DFT results

At the PET-OMat-S (machine-learned potential) level, monoclinic AgCuPdSn in #6 shows a formation energy of -0.17 eV/atom. According to DFT (PBEsol), trigonal Ta3CN2 in #164 has a formation energy of -0.84 eV/atom. At the DFT (r2SCAN) level, rhombohedral MnTi2HfO6 in #146 (remark: doubtful: it includes the strain energy of another functional's geometry) shows a formation energy of -3.05 eV/atom. According to DFT (PBEsol), InGaAl2O6 in Cm has a formation energy of -2.29 eV/atom. At the DFT (PBE) level, Al3V3N8 in P-6 (remark: doubtful: it includes the strain energy of another functional's geometry) shows a formation energy of -0.92 eV/atom. As measured, BaTiO3 (P4mm) has a formation enthalpy of -1659.8 kJ/mol (298 K). According to DFT (PBEsol), cubic perovskite BaTiO3 (remark: doubtful: it includes the strain energy of another functional's geometry) has a formation energy of -3.18 eV/atom. At the DFT (PBE) level, rhombohedral Ti2Ni2AlP in #160 shows a formation energy of -0.69 eV/atom. At the DFT (PBE) level, tetragonal ordered CoGe0.4Si0.6 in #123 (remark: doubtful) shows a formation energy of -0.26 eV/atom. At the revTPSS level, rhombohedral Ni3Cu3Sn2 in #160 (remark: doubtful: it includes the strain energy of another functional's geometry) shows a formation energy of -0.11 eV/atom. According to DFT (PBEsol), trigonal Cu3Mn3PSb2 in #156 has a formation energy of 0.17 eV/atom. Experiment gives Mg3As2 (phase not stated) a formation enthalpy of -371.5 kJ/mol (298 K). At the PET-MAD-S 1.6 (machine-learned potential) level, trigonal Mg3As2 shows a formation energy of -0.76 eV/atom. At the DFT (LDA) level, Ga4Al2P3Sb3 in Pmm2 shows a formation energy of -0.23 eV/atom. At the rev-vdW-DF2 level, trigonal Pb2Si3C3Sn2 in #156 shows a formation energy of 0.35 eV/atom. According to DFT (PBEsol), a 2D slab of ordered TiSe1.5S0.5 has a formation energy of -1.17 eV/atom. At the PBE+U level, LiYCo6O8 in R3 shows a formation energy of -1.61 eV/atom. According to SCAN, trigonal Ge2SbBiTe5 in #156 (remark: doubtful: it includes the strain energy of another functional's geometry) has a formation energy of -0.08 eV/atom.